Computed values

* Ga$_{2}$O$_{3}$-ZnO-In$_{2}$O$_{3}$ glass (28.1 mol% Ga$_{2}$O$_{3}$ and 15.8 mol% In$_{2}$O$_{3}$, balance ZnO): r2SCAN+rVV10 (remark: a learned potential made the glass) c$_{v}$ (harmonic, 100 K) 0.207 J/g·K, c$_{v}$ (harmonic, 150 K) 0.296 J/g·K, c$_{v}$ (harmonic, 200 K) 0.364 J/g·K, c$_{v}$ (harmonic, 250 K) 0.415 J/g·K, c$_{v}$ (harmonic, 300 K) 0.452 J/g·K, c$_{v}$ (harmonic, 400 K) 0.499 J/g·K
* N$_{19}$Si$_{81}$ glass (mass density 2.513 g cm⁻³): r2SCAN+rVV10 (remark: a learned potential made the glass) c$_{v}$ (harmonic, 500 K) 0.863 J/g·K, c$_{v}$ (harmonic, 600 K) 0.895 J/g·K
* Co$_{69}$B$_{24}$Zr$_{7}$ glass: r²SCAN (remark: a learned potential made the glass) c$_{v}$ (harmonic, 500 K) 0.472 J/g·K, c$_{v}$ (harmonic, 600 K) 0.481 J/g·K
* amorphous Si95Al5 oxynitride with 95% N: r2SCAN+rVV10 (remark: a learned potential made the glass) c$_{v}$ (harmonic, 100 K) 0.155 J/g·K, c$_{v}$ (harmonic, 150 K) 0.305 J/g·K, c$_{v}$ (harmonic, 200 K) 0.449 J/g·K, c$_{v}$ (harmonic, 250 K) 0.576 J/g·K, c$_{v}$ (harmonic, 300 K) 0.684 J/g·K, c$_{v}$ (harmonic, 400 K) 0.848 J/g·K
* amorphous Si79C21 at 2.414 g/cm³: r2SCAN+rVV10 (remark: a learned potential made the glass) c$_{v}$ (harmonic, 500 K) 0.889 J/g·K, c$_{v}$ (harmonic, 600 K) 0.922 J/g·K
* Mo$_{54}$B$_{30}$Ti$_{10}$W$_{6}$ glass: r²SCAN (remark: a learned potential made the glass) c$_{v}$ (harmonic, 500 K) 0.327 J/g·K, c$_{v}$ (harmonic, 600 K) 0.334 J/g·K
* WO$_{3}$-doped In$_{2}$O$_{3}$ glass (19.8 mol% WO$_{3}$): r2SCAN+rVV10 (remark: a learned potential made the glass) c$_{v}$ (harmonic, 100 K) 0.162 J/g·K, c$_{v}$ (harmonic, 150 K) 0.232 J/g·K, c$_{v}$ (harmonic, 200 K) 0.284 J/g·K, c$_{v}$ (harmonic, 250 K) 0.323 J/g·K, c$_{v}$ (harmonic, 300 K) 0.350 J/g·K, c$_{v}$ (harmonic, 400 K) 0.385 J/g·K
* HfO$_{2}$–ZrO$_{2}$–SrO glass (51 mol% HfO$_{2}$, 40 mol% ZrO$_{2}$, 9 mol% SrO): r2SCAN+rVV10 (remark: a learned potential made the glass) c$_{v}$ (harmonic, 500 K) 0.393 J/g·K, c$_{v}$ (harmonic, 600 K) 0.405 J/g·K
* amorphous Si75Zr25 oxynitride with 56% N: r2SCAN+rVV10 (remark: a learned potential made the glass) c$_{v}$ (harmonic, 100 K) 0.180 J/g·K, c$_{v}$ (harmonic, 150 K) 0.304 J/g·K, c$_{v}$ (harmonic, 200 K) 0.412 J/g·K, c$_{v}$ (harmonic, 250 K) 0.503 J/g·K, c$_{v}$ (harmonic, 300 K) 0.579 J/g·K, c$_{v}$ (harmonic, 400 K) 0.691 J/g·K
* In$_{2}$O$_{3}$-SiO$_{2}$ glass (molar ratio 70.9:29.1): r2SCAN+rVV10 (remark: a learned potential made the glass) c$_{v}$ (harmonic, 100 K) 0.174 J/g·K, c$_{v}$ (harmonic, 150 K) 0.251 J/g·K, c$_{v}$ (harmonic, 200 K) 0.311 J/g·K, c$_{v}$ (harmonic, 250 K) 0.355 J/g·K, c$_{v}$ (harmonic, 300 K) 0.388 J/g·K, c$_{v}$ (harmonic, 400 K) 0.431 J/g·K
* Cu$_{71}$Zr$_{29}$ glass: r²SCAN (remark: a learned potential made the glass) c$_{v}$ (harmonic, 500 K) 0.342 J/g·K, c$_{v}$ (harmonic, 600 K) 0.344 J/g·K
* amorphous Al51Si20Y15La14 oxide: r2SCAN+rVV10 (remark: a learned potential made the glass) c$_{v}$ (harmonic, 100 K) 0.208 J/g·K, c$_{v}$ (harmonic, 150 K) 0.327 J/g·K, c$_{v}$ (harmonic, 200 K) 0.426 J/g·K, c$_{v}$ (harmonic, 250 K) 0.504 J/g·K, c$_{v}$ (harmonic, 300 K) 0.566 J/g·K, c$_{v}$ (harmonic, 400 K) 0.652 J/g·K
* Ta$_{2}$O$_{5}$–TeO$_{2}$ glass (15.6 mol% Ta$_{2}$O$_{5}$, 84.4 mol% TeO$_{2}$): r2SCAN+rVV10 (remark: a learned potential made the glass) c$_{v}$ (harmonic, 100 K) 0.162 J/g·K, c$_{v}$ (harmonic, 150 K) 0.228 J/g·K, c$_{v}$ (harmonic, 200 K) 0.278 J/g·K, c$_{v}$ (harmonic, 250 K) 0.315 J/g·K, c$_{v}$ (harmonic, 300 K) 0.342 J/g·K, c$_{v}$ (harmonic, 400 K) 0.378 J/g·K
* SiO$_{2}$-Al$_{2}$O$_{3}$-TeO$_{2}$ glass (molar ratio 10.4:3.6:86): r2SCAN+rVV10 (remark: a learned potential made the glass) c$_{v}$ (harmonic, 100 K) 0.189 J/g·K, c$_{v}$ (harmonic, 150 K) 0.264 J/g·K, c$_{v}$ (harmonic, 200 K) 0.320 J/g·K, c$_{v}$ (harmonic, 250 K) 0.363 J/g·K, c$_{v}$ (harmonic, 300 K) 0.395 J/g·K, c$_{v}$ (harmonic, 400 K) 0.437 J/g·K
* Ta$_{2}$O$_{5}$–HfO$_{2}$–ZrO$_{2}$ glass (56.2 mol% Ta$_{2}$O$_{5}$, 23.4 mol% HfO$_{2}$, 20.3 mol% ZrO$_{2}$): r2SCAN+rVV10 (remark: a learned potential made the glass) c$_{v}$ (harmonic, 100 K) 0.130 J/g·K, c$_{v}$ (harmonic, 150 K) 0.191 J/g·K, c$_{v}$ (harmonic, 200 K) 0.238 J/g·K, c$_{v}$ (harmonic, 250 K) 0.274 J/g·K, c$_{v}$ (harmonic, 300 K) 0.301 J/g·K, c$_{v}$ (harmonic, 400 K) 0.337 J/g·K
* amorphous Si50Ge22Ti22Ba6 oxide: r2SCAN+rVV10 (remark: a learned potential made the glass) c$_{v}$ (harmonic, 500 K) 0.757 J/g·K, c$_{v}$ (harmonic, 600 K) 0.798 J/g·K
* an amorphous solid of 5.0% Ga, 10.0% Ge, 85.0% Se by atoms: r2SCAN+rVV10 (remark: a learned potential made the glass) c$_{v}$ (harmonic, 500 K) 0.314 J/g·K, c$_{v}$ (harmonic, 600 K) 0.316 J/g·K
* Se$_{58}$As$_{42}$ glass: r2SCAN+rVV10 (remark: a learned potential made the glass) c$_{v}$ (harmonic, 100 K) 0.225 J/g·K, c$_{v}$ (harmonic, 150 K) 0.269 J/g·K, c$_{v}$ (harmonic, 200 K) 0.289 J/g·K, c$_{v}$ (harmonic, 250 K) 0.300 J/g·K, c$_{v}$ (harmonic, 300 K) 0.307 J/g·K, c$_{v}$ (harmonic, 400 K) 0.314 J/g·K
* Se$_{84}$Ga$_{16}$ glass: r2SCAN+rVV10 (remark: a learned potential made the glass) c$_{v}$ (harmonic, 500 K) 0.316 J/g·K, c$_{v}$ (harmonic, 600 K) 0.318 J/g·K
* SiO$_{2}$–GeO$_{2}$–Al$_{2}$O$_{3}$ glass (64.5 mol% SiO$_{2}$, 26.2 mol% GeO$_{2}$, 9.3 mol% Al$_{2}$O$_{3}$): r2SCAN+rVV10 (remark: a learned potential made the glass) c$_{v}$ (harmonic, 100 K) 0.248 J/g·K, c$_{v}$ (harmonic, 150 K) 0.381 J/g·K, c$_{v}$ (harmonic, 200 K) 0.491 J/g·K, c$_{v}$ (harmonic, 250 K) 0.582 J/g·K, c$_{v}$ (harmonic, 300 K) 0.657 J/g·K, c$_{v}$ (harmonic, 400 K) 0.770 J/g·K
* amorphous Si66B19Ge15 oxide: r2SCAN+rVV10 (remark: a learned potential made the glass; the cells have voids) c$_{v}$ (harmonic, 500 K) 0.907 J/g·K, c$_{v}$ (harmonic, 600 K) 0.968 J/g·K
* B$_{67}$H$_{24}$N$_{9}$ glass (mass density 1.426 g cm⁻³): r2SCAN+rVV10 (remark: a learned potential made the glass) c$_{v}$ (harmonic, 100 K) 0.216 J/g·K, c$_{v}$ (harmonic, 150 K) 0.436 J/g·K, c$_{v}$ (harmonic, 200 K) 0.696 J/g·K, c$_{v}$ (harmonic, 250 K) 0.960 J/g·K, c$_{v}$ (harmonic, 300 K) 1.20 J/g·K, c$_{v}$ (harmonic, 400 K) 1.59 J/g·K
* Sb$_{55}$Se$_{38}$Sn$_{7}$ glass: r2SCAN+rVV10 (remark: a learned potential made the glass) c$_{v}$ (harmonic, 100 K) 0.190 J/g·K, c$_{v}$ (harmonic, 150 K) 0.213 J/g·K, c$_{v}$ (harmonic, 200 K) 0.223 J/g·K, c$_{v}$ (harmonic, 250 K) 0.228 J/g·K, c$_{v}$ (harmonic, 300 K) 0.230 J/g·K, c$_{v}$ (harmonic, 400 K) 0.233 J/g·K
* Si$_{0.85}$Al$_{0.15}$O$_{0.73}$N$_{0.79}$ glass: r2SCAN+rVV10 (remark: a learned potential made the glass) c$_{v}$ (harmonic, 100 K) 0.198 J/g·K, c$_{v}$ (harmonic, 150 K) 0.354 J/g·K, c$_{v}$ (harmonic, 200 K) 0.494 J/g·K, c$_{v}$ (harmonic, 250 K) 0.614 J/g·K, c$_{v}$ (harmonic, 300 K) 0.716 J/g·K, c$_{v}$ (harmonic, 400 K) 0.868 J/g·K